Computed values

[DFT (r2SCAN)] amorphous InGaZnO4 of low density (5.24 g/cm³), O atom (bonded to 1 Ga and 2 Zn; 2.81 Å from the defect) at interstitial H (charge -1; as H on metal; nearest metals Zn at 1.6 Å, Zn at 1.8 Å, Zn at 3.3 Å, Ga at 3.4 Å and Ga at 3.7 Å) (remark: such values missed their lab check; a learned potential made the glass; usually not the lowest form at this charge; the sign means little, as η is near 1): ¹⁷O NMR quadrupolar coupling parameter C_Q = 4.34 MHz, quadrupole asymmetry parameter η = 0.93